First-principles data

We ran r²SCAN+rVV10 on monoclinic Si(NH3)2F4 in P21/c, no. 14 and found that its elastic constant (C11) is 51.7 GPa, its elastic constant (C12) is 27.1 GPa, its elastic constant (C13) is 7.0 GPa, its elastic constant (C22) is 59.0 GPa, its elastic constant (C23) is 21.5 GPa and its elastic constant (C33) is 14.2 GPa.
When tetragonal Ti5MoRh4 in P4/mmm, no. 123 is calculated with DFT (r2SCAN), the states at the Fermi level per eV per atom of its element (Ti 3d) is 0.85, the states at the Fermi level per eV per atom of its element (Mo 4d) is 0.79 and the states at the Fermi level per eV per atom of its element (Rh 4d) is 0.57.